Calculated properties

substitutional Cu on the Ni site at the Σ3 (111)[1-10] symmetric tilt grain boundary in NiSi2 (fluorite structure), one solute per 0.88 nm² of boundary area / RPBE (remark: not checked against measurements) / minimum segregation energy over all sites, relative to a substitutional site in bulk NiSi2 (negative if bound): -0.60 eV
Mn substituting for Ni at the coincidence interface of Si-terminated NiSi2(111) with O-terminated α-quartz SiO2(0001), one impurity atom per 0.88 nm², near-coincidence match of 7:4 surface cells, in-plane rotation 19.1°, misfit accommodated by straining SiO2 2.4% and 2.4% / RPBE (remark: not checked against measurements; an idealized interface, with no sites tried inside the SiO2; the partner has distorted) / minimum segregation energy over all sites, relative to a substitutional site in bulk NiSi2 (negative if bound): 0.34 eV